Calculated properties

- Sr2Au2ZnSi5 [Amm2], +1% uniaxial strain along [100]: WC volume 19.6 Å³ per atom
- CdI2-type hafnium disulfide: vdW-DF3-opt1 volume 21.8 Å³ per atom